Simulation summary

formula, symmetry, system, theory, remark, result
LaMg5Ir2, Immm, "(010) surface, ending in 2 Mg over LaMgIr2", r2SCAN, -, surface energy 0.93 J/m²
zinc-blende AlAs, -, "He_{i} migration, neutral", r2SCAN, -, migration barrier (in all three dimensions) 0.74 eV
stannite Cu2CdSiTe4, "I-42m, No. 121", F incorporated on the Te sublattice, r2SCAN+rVV10 with HSE06 band edges, -, transition level above valence band (+1/-1) 0.96 eV; transition level below conduction band (+1/-1) 0.33 eV
β-Ga2O3, -, "B_{i} migration, +3 charge state", r2SCAN, -, migration barrier (along [0 1 0]) 1.19 eV; upper bound on the migration barrier (within the (2 0 -1) plane) 1.64 eV; upper bound on the migration barrier (in all three dimensions) 2.00 eV
Ca3MgO4, Cmmm, "Ca on Mg's site, in the growth that favours it most", r2SCAN with HSE06 band edges, "Its formation energy is below zero at every Fermi level, so either the crystal takes up this defect in bulk, or a competing phase that would limit it isn't listed", formation energy with Fermi level in mid gap -0.48 eV
AgCoO2, "P63/mmc, No. 194", O self-interstitial, r2SCAN with HSE06 band edges, further charges may be stable, zero phonon line (hole capture at charge -2) 2.34 eV; relaxation energy (hole capture at charge -2) 0.06 eV; emission peak if radiative (hole capture at charge -2) 2.27 eV; emission width at 300 K (hole capture at charge -2) 0.14 eV
Sc4PdAg3, P4/mmm, "(100) surface, ending in half a plane of Sc over PdAg3", r2SCAN, -, tensile surface stress averaged over directions 1.0 N/m
Sr4Ca5 (110), "I4/mmm, No. 139", Sr2Ca termination above 3 Ca, r2SCAN, -, outer atoms move out from slab middle (Sr) -0.01 Å; outer atoms move out from slab middle (Ca) -0.32 Å
CuHg2AlS4, "I-4, No. 82", H interstitial defect, r2SCAN with HSE06 band edges, -, transition level above valence band (+1/0) 1.33 eV; transition level below conduction band (+1/0) 0.01 eV
powellite (CaMoO4), -, Li incorporated on the Ca sublattice, r2SCAN with HSE06 band edges, -, zero phonon line (electron capture at charge 0) 3.94 eV; relaxation energy (electron capture at charge 0) 1.11 eV; mean phonon energy (electron capture at charge 0) 66 meV; lower bound on the Huang Rhys factor (electron capture at charge 0) 16.7; classical barrier to nonradiative capture (electron capture at charge 0) 1.81 eV; emission peak if radiative (electron capture at charge 0) 2.83 eV
Sm2O2(CN2), P-3m1, Tb on Sm's site, r2SCAN with HSE06 band edges, -, unpaired electrons outside 4f shells (charge 0) 0.00; unpaired electrons outside 4f shells (charge -1) 1; unpaired electrons outside 4f shells (charge -2) 0.00
GaP, F-43m, "Ti migration by the interstitial mechanism, zinc-blende, charge +1, unpaired electrons: 3", HSE06, -, migration barrier (in all three dimensions) 1.82 eV